Computed values

We ran EAM (force field) on CuNi3Co4 [Pmmm] (ε_[010] = +3%, uniaxial) and found that its cell volume per atom is 11.2 Å3/atom.